Within r2SCAN, ZnLa$_2$As$_4$ [I$\bar{4}$m2] is found to have a magnitude of the Zn quadrupole coupling constant of 0.312 MHz and a highest NQR transition frequency for Zn of 0.094 MHz.
RhMn$_3$Ti$_4$ [Pmmm] was studied in r2SCAN, where its bulk modulus B equals 130 GPa.
Within r2SCAN+rVV10, Sn$_2$SbTe$_4$ [Cmmm] is found to have a DOS at E$_F$ with SOC of 0.53 per eV per atom.
Mo$_2$W$_4$Ta$_3$ [P$\bar{3}$m1] was studied in r2SCAN, where its resistivity–mean free path product along the worst axis equals 10.6 ×10⁻¹⁶ Ω m².
Within r2SCAN, GdWO4Cl [C2/m] is found to have a C11 of 143 GPa, a C12 of 39.9 GPa, a C13 of 63.3 GPa, a C22 of 156 GPa, a C23 of 27.0 GPa and a C33 of 116 GPa.
Within GW (G0W0 from r2SCAN), SrCaSn2O6 [Pmn21] is found to have a calculated band-gap energy of 4.41 eV.
Within r2SCAN, LaRhPd4 [Cmmm] is found to have an average Bader volume of La of 20.7 Å^3, an average Bader volume of Rh of 18.1 Å^3 and an average Bader volume of Pd of 17.6 Å^3.
LiAcIrO5 [C2/c] was studied in r2SCAN shifted to the HSE06 gap, where its n(0) equals 2.73, its clamped-ion dielectric permittivity ε(∞) equals 7.48, its n(589 nm) equals 3.25, its birefringence in the long-wavelength limit equals 0.054, its birefringence value (Δn) at λ = 589 nm equals 0.301 and its direct absorption onset at α = 1 μm⁻¹ equals 1.79 eV.
Pt$_5$Rh$_4$ [I4/mmm] was studied in r2SCAN, where its logarithmic derivative of the magnetic moment with respect to volume equals 9.58 and its bulk modulus −V(∂P/∂V) equals 236 GPa.
C$_6$H$_{15}$NO$_4$ [C2] was studied in HSE06, where its calculated smallest direct band-gap energy E$_g$,dir equals 6.50 eV and its calculated band gap with SOC equals 6.39 eV.
Within r2SCAN, IrFe$_3$ [P4/mmm] is found to have a site-projected magnetic moment of Ir of 0.81 Bohr magnetons.
Within r2SCAN, Zn$_3$LaCa$_2$ [P4/mmm] is found to have a nearest-neighbour bond length d(Ca–Zn) of 3.17 Å and a nearest-neighbour bond length d(La–Zn) of 3.25 Å.
Within r2SCAN+U, ULi$_2$KBr$_6$ [C2/c] is found to have a heat of formation of -1.78 eV per atom.
VTiO$_4$ [I4$_1$md] was studied in r2SCAN+U, where its μ$_{0M}$ equals 0.19 T.
Within r2SCAN, Ba3Zn3Ge2 [Cmcm] is found to have an ε$_1$ at 633 nm of 1.5 and an imaginary part of the dielectric constant at a wavelength of 633 nm of 15.
CdCs$_2$F$_4$ [I4/mmm] was studied in HSE06, where its calculated band-gap energy equals 6.12 eV.
Within r2SCAN+SOC, KSbB$_2$O$_6$ [Cc] is found to have a spin-orbit-induced spin splitting in the valence band of 0.00 meV and a conduction-band spin splitting Δ$_c$ of 0.00 meV.
AlTh [Cmcm] was studied in r2SCAN, where its bulk modulus B equals 74 GPa.
Sn$_6$Ca$_{10}$F [I$\bar{4}$2m] was studied in r2SCAN, where its per-atom electron population of the occupied Sn(5s) states equals 1.7, its tin 5s band centre (filled states only, Fermi level at zero) equals -6.72 eV, its per-atom electron population of the occupied Sn(5p) states equals 4.1, its tin 5p band centre (filled states only, Fermi level at zero) equals -1.31 eV, its per-atom electron population of the occupied F(2p) states equals 5.8 and its fluorine 2p band centre (filled states only, Fermi level at zero) equals -7.26 eV.
Within r2SCAN, Co2NbGa [Fm-3m] is found to have an average QTAIM charge of Co of -0.55 e, an average QTAIM charge of Nb of 1.10 e and an average QTAIM charge of Ga of 0.00 e.
Al$_2$AgPtLa [P4/nmm] was studied in r2SCAN, where its V$_{zz}$(La) equals 9.60 ×10²¹ V/m², its La-site field-gradient asymmetry parameter equals 0.00, its magnitude of the La quadrupole coupling constant equals 47.8 MHz, its highest NQR transition frequency for La equals 10.3 MHz, its V$_{zz}$(Ag) equals -1.85 ×10²¹ V/m² and its Ag-site field-gradient asymmetry parameter equals 0.00.
Within r2SCAN+rVV10, the 119Sn Mössbauer spectrum of Sn4GeS6 [Cc] is found to have a mean IS (vs. CaSnO$_3$ or SnO$_2$) of 3.47 mm/s.
CoPa2ZrS5 [Cmc21] was studied in r2SCAN, where its magnitude of the Zr quadrupole coupling constant equals 11.6 MHz and its highest NQR transition frequency for Zr equals 3.48 MHz.
Within r2SCAN+U, MnCoLaSr$_2$O$_7$ [Cm] is found to have a bulk modulus B of 151 GPa.
SnZrSe$_3$S [Pmn2$_1$] was studied in r2SCAN+rVV10, where its per-atom electron population of the occupied Zr(4d) states equals 2.5, its per-atom electron population of the occupied Sn(5s) states equals 1.2, its centre of gravity of the occupied Sn 5s states with respect to the top of the valence band equals -7.72 eV, its per-atom electron population of the occupied Sn(5p) states equals 2.0, its per-atom electron population of the occupied Se(4p) states equals 4.5 and its centre of gravity of the occupied Se 4p states with respect to the top of the valence band equals -2.10 eV.
Within r2SCAN, Sn$_4$Pd$_3$IrSr$_2$ [P$\bar{4}$m2] is found to have a heat of formation of -0.68 eV per atom.
Within r2SCAN shifted to the HSE06 gap+SOC, Sr3Pb(CO3)4 [R32] is found to have a refractive index at 589 nm (E ⊥ c) of 1.76 and a n$_c$(589 nm) of 1.59.
Fe$_4$Cu$_3$SmO$_{12}$ [Im$\bar{3}$] was studied in r2SCAN+U, where its nearest-neighbour bond length d(Cu–O) equals 1.87 Å, its nearest-neighbour bond length d(Fe–O) equals 2.00 Å and its nearest-neighbour bond length d(Sm–O) equals 2.59 Å.
Within r2SCAN, AlPd$_4$Ti [C2/m] is found to have a heat of formation of -0.70 eV per atom.
C$_8$H$_8$O$_4$W [Aea2] was studied in r2SCAN+rVV10, where its per-atom electron population of the occupied W(5d) states equals 4.9, its centre of gravity of the occupied W 5d states with respect to the top of the valence band equals -1.83 eV, its per-atom electron population of the occupied H(1s) states equals 0.7, its centre of gravity of the occupied H 1s states with respect to the top of the valence band equals -5.70 eV, its per-atom electron population of the occupied C(2p) states equals 2.7 and its centre of gravity of the occupied C 2p states with respect to the top of the valence band equals -4.80 eV.
BiHgSrRb [F$\bar{4}$3m] was studied in r2SCAN+rVV10 shifted to the HSE06 gap, where its α at 589 nm (direct transitions only) equals 100 per μm and its maximum theoretical PV efficiency for a 0.5-micrometer-thick absorber (direct absorption only) equals 29.9 %.
Within r2SCAN+rVV10, C$_{15}$H$_{16}$IN$_3$O$_5$ [P$\bar{1}$] is found to have an energy above the convex hull of 296 meV per atom, an E$_{coh}$ of 4.80 eV per atom, a mass density of 1.87 g/cc and an E$_{form}$ (SOC) of -0.222 eV per atom.